Task: estimate the PBE result for delta-MoN (P6$_3$mc) (-2% uniaxial strain along [0001]).
Answer: average lateral strain 0.685 %

Task: estimate the AM05 result for defect chalcopyrite HgIn$_2$Te$_4$ (I$\bar{4}$) (remark: doubtful: it includes the strain energy of another functional's geometry).
Answer: formation energy -0.28 eV per atom

Q: What does r²SCAN give for CuGaSiO4 (Cc) (-0.5% biaxial strain in the (001) plane)?
A: The m$_e$* is 1.06 m_0.

Task: estimate the PBEsol result for HfNbNO$_3$ (P2$_1$) (-1% biaxial strain in the (001) plane).
Answer: atomic volume 10.9 A^3/atom

Q: What does PW91 give for Ga$_3$P$_2$As (P3m1) (+2.25% uniaxial strain along [0001])?
A: The computed smallest direct gap is 1.206 eV.

Q: What does GFN1-xTB (tight binding) give for WMoS$_2$Se$_2$ (Pm) (-3% biaxial strain in the (001) plane) (remark: doubtful: it relaxed to a cell whose proportions differ from the given one's by over 8%)?
A: The m$_e$* is 0.63 m_0.

Task: estimate the LDA result for Mg2Ge2N3Cl3 (R3).
Answer: direction-averaged hole mass m$_h$ (harmonic mean) 0.952 m_0

Q: What does PBEsol give for Li$_2$TaNbO$_6$ (Pmm2)?
A: The crystal density is 5.164 g/cm^3, the average nearest-neighbour interatomic distance is 1.934 angstrom, the unit-cell parameter a is 3.913 angstrom, the cell length b is 7.826 angstrom, the lattice parameter c is 4.029 angstrom and the mean distance between the lithium site and the 12 closest atoms is 2.686 angstrom.